CdZn3S2Se2 (R3m) by LDA → m$_e$* 0.10 m0
Sr$_4$SnTe$_5$ (I4/mmm) by r2SCAN → m$_e$* 0.17 m0
Ba$_4$N$_2$HI (R$\bar{3}$m) by vdW-DF3-opt2 → m$_e$* 0.71 m0
InPO$_4$ (indium phosphate) (I$\bar{4}$) by MGGAC → m$_e$* 0.62 m0
Zn2SiO4 (I-42m) by GAM → m$_e$* 0.37 m0
PbCd$_3$Se$_2$Te$_2$ (Amm2) by r2SCAN → m$_e$* 0.37 m0
K$_2$NaLiTeSe (I2$_1$2$_1$2$_1$) by AK13 → m$_e$* 0.57 m0
LiHfNO (P$\bar{6}$m2) by LDA → m$_e$* 0.58 m0